Formula & Symmetry & Case & Method & Theoretical energy band gap [eV] \\
\hline
K$_2$NaTa$_3$O$_9$ & P$\bar{3}$m1 & - & r²SCAN & 2.68 \\
Sn$_3$InO & Pm$\bar{3}$m & -2% (001) biaxial strain & GGA-PBEsol & 0.00 \\